{"formula": "bare Si(001)-2×1", "case": "gain peak (mostly the antisymmetric stretch of H bonded to Ge and Si) in the infrared difference spectrum (after less before, reacting groups only, field normal to the surface, 20 cm-1 line width) of the step Ge2H6(g) → Ge2H5* + H* (at neighbouring atoms of two dimers in one row (bare Si and bare Si)), lateral cell size 2.4 nm²", "xc": "r2SCAN+rVV10", "remark": "the product may have lower forms", "ω_harm [cm-1]": 1583}